DFT results

## SiO₂(101) (α-cristobalite, single SiOH: 4.9 nm⁻²), C atom (in C4H11HfO3; bonded to 2 H, O and C; one of 2 alike) of the adsorbed product of the step O-Hf(OEt)3* + H2O → O-Hf(OH)(OEt)2* + EtOH (earlier: Hf(OEt)4 monomer binds at O-H and loses OEt as EtOH), adsorption density 0.61 nm⁻²
r²SCAN on r²SCAN+rVV10 geometries results
remark: the product may have lower forms
Bader charge on C in the ground state: 0.54 e
QTAIM charge of C in the presence of the core hole, including the hole's charge: -0.57 e
increase in the adsorbate's Bader electron population with the core hole (an overestimate of the charge transfer): 0.09